Q: What does PBEsol give for CaYCuTe3 in No. 11?
A: The minimum optical phonon frequency ω_min at the Γ point (imaginary modes negative) is 37.53 cm^-1.

Q: What does PET-OMat-S (machine-learned potential) give for Ti2NbCo3 in No. 74?
A: The minimum optical phonon frequency ω_min at the Γ point (imaginary modes negative) is -63.09 cm^-1.